Simulation summary

Crystal, Space group, System, Functional, Remark, Isotropic ¹³⁹La hyperfine coupling a [MHz], Axial ¹³⁹La hyperfine coupling b (A∥ = a + 2b) [MHz]
hexagonal La₂O₃, P3̄m1, "Al incorporated on the La sublattice, charge +1, spin 1/2, about Cs symmetry, nucleus: La with 7 O at 2.34 to 2.80 Å, 2.8 Å from the atom with the most spin, mean of 2 alike", r2SCAN on HSE06 geometries, the isotropic part lacks core polarization, -11.3, -1.14